Within revM06, monoclinic Sr4SbBr5 [C2/m] is found to have a calculated electronic band gap of 3.34 eV.

Within SCAN+rVV10, K2SnZn2Te4 [C2/m] (remark: doubtful) is found to have an average electron effective mass of 0.41 mₑ.

Within DFT-r2SCAN, LaZr3N4 [Cmmm] is found to have a total EPC strength λ of 0.726 and a conduction-electron mean free path at 300 K of 4.692 nm.

orthorhombic LaTi2PdRh [Fmm2] was studied in DFT-HSE06, where its average DOS within approximately ±0.4 eV of the Fermi level equals 0.693 states/eV per atom and its enthalpy of mixing ΔH_mix from the I4/mmm end members LaTi2Rh2 and LaTi2Pd2 equals -16.83 meV per atom.

hexagonal MoP was studied in RPA@r²SCAN, where its formation energy per atom equals -0.67 eV/atom.

tetragonal ZrWMo2Si8 [P4/mmm] was studied in MS0, where its atomic volume equals 14.1 Å^3/atom.

Within DFT-PBEsol, tetragonal La2AgCu [P4/mmm] is found to have a formation energy per atom of -0.15 eV/atom.

monoclinic Cd2BeZnS2Se2 [Pm] was studied in MACE-MPA-0 (machine-learned potential), where its compression modulus equals 57 GPa.

trigonal YPd2ZnGa2 [P-3m1] was studied in PET-OMat-S (machine-learned potential), where its min. optical phonon freq. at Γ (imag. as negative) equals 83.35 cm-1.

ZnMoN2 [P63mc] was studied in DFT-HSE06, where its calculated direct band gap equals 2.022 eV.

Within DFT-r2SCAN, tetragonal TiIrRuSn [I-4m2] is found to have an atomic volume of 15.6 Å^3/atom.

Within DFT-HSE06, tetragonal Ba3Y2S6 [I4/mmm] is found to have a calculated electronic band gap of 2.57 eV.